Simulation summary

With PET-OMat-S (machine-learned potential), we obtain for intermetallic TiNb$_3$Ru (R3m) a formation energy from the elements of -0.17 eV atom⁻¹.
With r2SCAN, we obtain for Ti2Ru2C3 (C2/m) a V/N of 11.3 Å³ per atom.
With PBEsol, we obtain for intermetallic TaTi$_2$Ru (P4/mmm) a mean density of states in a window of roughly ±0.2 eV centred on E$_F$ of 0.884 states/eV per atom, an average v$_F$ of 4.042 10⁵ m/s, a G$_H$ of 80.59 GPa, a VRH-averaged elastic modulus E of 211.4 GPa, an elastic tensor component C$_{11}$ of 335.6 GPa and an elastic tensor component C$_{12}$ of 121.8 GPa.
With optB86b-vdW, we obtain for sodium lithium nitride (Na$_2$LiN$_9$) (C2/m) an electron effective mass m* of 1.57 mₑ.
Calculations on Zr2Te (P63/mmc) with PET-OMat-S (machine-learned potential) yield a V/N of 24.5 Å³ per atom.
With r2SCAN, we obtain for β-Sn (-0.5% uniaxial strain along [001]) a mean density of states in a window of roughly ±0.2 eV centred on E$_F$ of 0.444 states/eV per atom, an average v$_F$ of 13.29 10⁵ m/s, a strain energy of 0.187 meV atom⁻¹ and a stress along the uniaxial loading direction (positive for tension) of -0.327 GPa.
Calculations on GaAl$_2$N$_2$P (Cm) (+2.4% biaxial strain in the (100) plane) with PBEsol yield a V/N of 13.9 Å³ per atom.
Calculations on intermetallic LaYPd$_2$Ga$_2$ (P$\bar{3}$m1) with MACE-MPA-0 (machine-learned potential) yield a V/N of 21.6 Å³ per atom.
With r2SCAN, we obtain for Cd6S4TeSe (Cm) an average bond length from Se to its 4 closest atoms of 2.668 Å and an average bond length from Te to its 4 closest atoms of 2.814 Å.
With TPSS, we obtain for ZnAlPSe (R3m) a calculated E$_g$^dir of 2.271 eV.
With DD-RSH-CAM, we obtain for potassium nitride (KN$_3$) (R$\bar{3}$m) (+4.5% shear strain between [1-100] and [11-20]) a calculated E$_g$ of 8.02 eV.
Calculations on LuZnPO (R$\bar{3}$m) (-2.4% uniaxial strain along [1-100]) with r2SCAN yield a V/N of 15.6 Å³ per atom.
Calculations on intermetallic ZrAu$_2$Al (P6$_3$/mmc) with EAM (force field) (remark: without LO-TO splitting) yield a highest Γ-point phonon frequency of 230 cm-1.
With HSE12, we obtain for silver cadmium gallium selenide (AgCdGaSe$_3$) (Cm) (on the lattice of AgCdInSe3) a calculated E$_g$ of 1.02 eV.
Calculations on Mg3SSe2 (Immm) with GW (G₀W₀@r²SCAN) yield a calculated E$_g$ of 3.46 eV.
Calculations on intermetallic NbIr$_7$ (Fm$\bar{3}$m) with LDA yield a mean density of states in a window of roughly ±0.2 eV centred on E$_F$ of 0.810 states/eV per atom.